First-principles data

r²SCAN+rVV10 with HSE06 band edges predicts that the Sb_{Ge} defect in δ-GeS2 (at the chemical potential limit most favorable to the defect) has a formation energy with Fermi level at valence band top (charge +1) of -0.27 eV, a formation energy with Fermi level at valence band top (charge 0) of 1.44 eV and a formation energy with Fermi level at valence band top (charge -1) of 3.43 eV.